Computed values

CdZn2Se2Te [Cmc21] by DFT (r2SCAN) -> low-frequency dielectric constant 10.1
LiCdP [R-3m] by DFT (PBEsol) (remark: doubtful) -> low-frequency dielectric constant 17.7
LaBi2O4Br [P4/mmm], +1.6% uniaxial strain along [100] by DFT (r2SCAN) -> low-frequency dielectric constant 37.5
ZrLaSbO6 [P312] by DFT (PBEsol) -> low-frequency dielectric constant 19.2
TaBa2RbO5 [Immm] by DFT (r2SCAN) (remark: doubtful: two programs disagree under PBEsol) -> low-frequency dielectric constant 36.0
ZnAl2Se4 [P-42m], -0.75% uniaxial strain along [110] by DFT (PBEsol) -> low-frequency dielectric constant 9.4
Ag3SnF7 [Cm], at 4 GPa by DFT (PBEsol) (remark: doubtful) -> low-frequency dielectric constant 10.3
SnIn2Te2S3 [P1] by DFT (PBEsol) (remark: doubtful) -> low-frequency dielectric constant 13.0